First-principles data

At the DFT (r2SCAN) level, Zn3CdO2S2 (space group C2) shows a shortest distance from Cd to its first shell of neighbours of 2.221 Å and a longest distance from Cd to its first shell of neighbours of 2.509 Å.
At the hybrid DFT (HSE06) level, Zn$_{2}$HgCdTe$_{4}$ (space group Cm, No. 8) shows a shortest distance from Cd to its first shell of neighbours of 2.818 Å and a longest distance from Cd to its first shell of neighbours of 2.837 Å.